First-principles data

1. Zn₈Au₂Pt (space group No. 12): r2SCAN average partial charge on platinum by Bader partitioning -1.15 e, average partial charge on gold by Bader partitioning -0.91 e, average partial charge on zinc by Bader partitioning 0.37 e
2. Rb2KAlAs2 (space group Ibam): r²SCAN+rVV10 pressure derivative of the band gap 189 meV/GPa, theoretical hydrostatic deformation potential of the gap (dE_g/dlnV) -3.57 eV, theoretical rate of change of the minimum vertical gap with the natural logarithm of volume -3.57 eV, K 18.9 GPa
3. C₁₁H₁₁ClN₅O₇Re (space group No. 2): r²SCAN+rVV10 shortest N–H distance 1.02 angstrom, shortest C–H distance 1.07 angstrom, shortest C–N distance 1.15 angstrom, shortest C–O distance 1.15 angstrom, shortest O–Cl distance 1.44 angstrom, shortest Re–C distance 1.91 angstrom
4. Zn₆AgLa₂ (space group No. 225): r2SCAN interband ε_2 at 3 eV 6.2, interband ε_2 at 5 eV 7.4
5. ScAgCaCl₆ (space group No. 163): r²SCAN+rVV10 shifted to the HSE06 gap index of refraction at 589 nm for light polarized perpendicular to the c-axis 1.87, n (E ∥ c, λ = 589 nm) 1.86
6. TaK₃S₄ (space group No. 62): r²SCAN+rVV10 hole mass along the b-axis 1.8 m_0, hole effective mass along the a axis 2.2 m_0, hole mass parallel to the c-axis 4.7 m_0
7. SnHgSr (space group No. 186): r2SCAN average partial charge on strontium by Bader partitioning 1.39 e, average partial charge on mercury by Bader partitioning -0.80 e, average partial charge on tin by Bader partitioning -0.60 e
8. Na₂SiTeO₆ (space group No. 146): r2SCAN effective mass of electrons 0.57 m_0